1. Cu3Au/Ir(111) under +1.5% strain at 400 °C: RPBE lowest exchange energy with the second layer 1.19 eV, CO adsorption energy -0.625 eV
2. Pt/Ru(0001), 400 °C, 10000 Pa: our DFT code (PBE) lowest exchange energy with the second layer 0.61 eV, barrier of O + H 0.67 eV, barrier of OH + H 0.28 eV, log10 of the cleaning time in seconds -6.54
3. platinum on the (111) face of rhodium (temperature 160 °C, pressure 100 Pa): our DFT code (PBE) lowest exchange energy with the second layer 0.29 eV, barrier of O + H 0.77 eV, barrier of OH + H 0.20 eV, log10 of the cleaning time in seconds -3.08
4. Pd3Ag/Ru(0001) under +2% strain at 120 °C: our DFT code (PBE) lowest exchange energy with the second layer 1.60 eV, M-CO stretch of atop CO 426 cm⁻¹, C-O stretch of atop CO 2049 cm⁻¹
5. osmium on the (0001) face of ruthenium (temperature 85 °C, pressure 100 Pa): RPBE lowest exchange energy with the second layer -0.13 eV, barrier of O + H 1.65 eV, barrier of OH + H 0.75 eV
6. Pd(111) at −2% strain, 300 °C: RPBE lowest exchange energy with the second layer 0.00 eV, CO adsorption energy -1.58 eV
7. Pt(111) at −2% strain, 180 °C, 100 Pa: our DFT code (PBE) lowest exchange energy with the second layer 0.00 eV, barrier of O + H 0.97 eV, barrier of OH + H 0.22 eV, log10 of the cleaning time in seconds -2.23
8. Pt overlayer on Pd/Re(0001) held at 150 °C: RPBE lowest exchange energy with the second layer -0.18 eV
9. Pt3Pd/Os(0001) at −1.5% strain, 25 °C, 1 Pa: VASP (RPBE) lowest exchange energy with the second layer 0.85 eV, barrier of O + H 1.03 eV, barrier of OH + H 0.73 eV, log10 of the cleaning time in seconds 4.02
10. Pt/Co/Ru(0001) at 25 °C and 1 Pa: RPBE lowest exchange energy with the second layer 0.44 eV, barrier of O + H 0.51 eV, barrier of OH + H 0.14 eV
11. −2% strained Os3Pd/Os(0001) surface at 10000 Pa and 140 °C: RPBE lowest exchange energy with the second layer 1.21 eV, barrier of O + H 1.70 eV, barrier of OH + H 0.96 eV
12. −2% strained Ag3Pd/Ag(111) surface at 100 Pa and 25 °C: our DFT code (PBE) lowest exchange energy with the second layer -0.32 eV, barrier of O + H 0.79 eV, barrier of OH + H 0.62 eV
13. Ru(0001) with a lattice strain of −1.5% (140 °C, 100 Pa): VASP (RPBE) lowest exchange energy with the second layer 0.00 eV, barrier of O + H 1.53 eV, barrier of OH + H 1.11 eV, log10 of the cleaning time in seconds 5.09
14. Os3Au/Os(0001) at 275 °C and 1000 Pa: RPBE lowest exchange energy with the second layer 2.28 eV, barrier of O + H 1.73 eV, barrier of OH + H 1.03 eV
15. Ag3Pd/Pd(111) at 180 °C and 10000 Pa: our DFT code (PBE) lowest exchange energy with the second layer 0.13 eV, barrier of O + H 0.75 eV, barrier of OH + H 0.75 eV, log10 of the cleaning time in seconds -3.39
16. Os/Re/Ru(0001) at 400 °C and 100 Pa: RPBE lowest exchange energy with the second layer 0.22 eV, barrier of OH + H 0.80 eV
17. Pt/Ir(111), 170 °C, 1000 Pa: our DFT code (PBE) lowest exchange energy with the second layer 0.48 eV, barrier of O + H 0.85 eV, barrier of OH + H 0.25 eV, log10 of the cleaning time in seconds -2.99
18. Os(0001) with a lattice strain of −2% (230 °C, 10000 Pa): VASP (RPBE) lowest exchange energy with the second layer 0.00 eV, barrier of O + H 1.43 eV, barrier of OH + H 0.90 eV, log10 of the cleaning time in seconds 1.73
19. Cu(111) with a lattice strain of +1.5% (400 °C, 100 Pa): RPBE lowest exchange energy with the second layer 0.00 eV, barrier of O + H 1.05 eV
20. Pd/Co/Ru(0001) under −0.2% strain at 190 °C: VASP (RPBE) lowest exchange energy with the second layer 0.53 eV, CO adsorption energy -0.834 eV, M-CO stretch of atop CO 383 cm⁻¹, C-O stretch of atop CO 2054 cm⁻¹
21. Rh3Cu/Ru(0001) at 160 °C and 10 Pa: RPBE lowest exchange energy with the second layer 0.63 eV, barrier of O + H 1.38 eV, barrier of OH + H 0.97 eV
22. Pt3Cu/Re(0001) under −0.5% strain at 180 °C: RPBE lowest exchange energy with the second layer 0.51 eV
23. Pt3Sn/Pt(111) at 150 °C and 100 Pa: our DFT code (PBE) lowest exchange energy with the second layer 0.40 eV, barrier of O + H 0.93 eV, barrier of OH + H 0.31 eV, log10 of the cleaning time in seconds -2.42
24. Pd3Au overlayer on the Pt(111) substrate at 250 °C: VASP (RPBE) lowest exchange energy with the second layer 0.05 eV, CO adsorption energy -1.39 eV, M-CO stretch of atop CO 436 cm⁻¹, C-O stretch of atop CO 2067 cm⁻¹